Formula & Symmetry & Method & Remark & E_form [eV atom⁻¹] & experiment \\
\hline
Zr3ScV4Ge4 & I4mm & SOGGA & - & -0.7 & - \\
InGa4N3Sb2 & R3m & HSE & - & 0.0 & - \\
Cu3Al & I4/mmm & RPA@r2SCAN & - & -0.2 & Cu3Al (phase not stated): formation enthalpy = -16.8 kcal/mol (298 K) \\
Ca3BeN2O & P4/mmm & HSE & - & -1.5 & - \\
GaAl3P3Sb & Pmm2 & OFR2 & - & -0.4 & - \\
MnFe2Al3 & P4/mmm & HSE & - & 0.1 & - \\
Cs4H4TeS3 & Cm & GGA-PBEsol & - & -0.6 & - \\
HfSiGe2O8 & Cmmm & r²SCAN & - & -2.5 & - \\
Ti2FeIr2NiAl2 & P-4m2 & r²SCAN & - & -0.8 & - \\
Mg2AgSb & Fm-3m & PET-MAD-S 1.6+D3(BJ) (machine-learned potential) & - & -0.1 & - \\
BaAlIn3 & I4mm & WC & - & -0.4 & - \\
Hf2IrAg & P4/mmm & GGA-PBEsol & - & -0.4 & - \\
La2NiAg & R3m & r2SCAN+rVV10 & - & -0.1 & - \\
Au2CuZn & P4/mmm & LAK & doubtful: it includes the strain energy of another functional's geometry & -0.1 & - \\
K2PdCl4 & P4/mmm & LDA & - & -1.6 & formation enthalpy = -1095 kJ/mol (298 K) \\
TiMo2SiC4 & P3m1 & optB86b-vdW & - & 0.1 & - \\
TlSnGaF6 & P3 & r²SCAN & - & -2.5 & - \\
InGa2Zn & R-3m & r²SCAN & - & 0.1 & - \\
Sc4Zn3CuSn4 & Imm2 & HSE & - & -0.5 & - \\
ZnPbSb2 & I-42d & N12 & - & 0.1 & - \\
Ag2HgSnSSe3 & Cm & LDA & doubtful: it includes the strain energy of another functional's geometry & -0.2 & - \\
Mo3As2P & R32 & GGA-PBEsol & - & -0.4 & - \\
Au2Ni3Sn2 & R-3m & MACE-MPA-0 (machine-learned potential) & - & -0.1 & - \\
HfTe3 & P21/m & rVV10 & - & -0.6 & - \\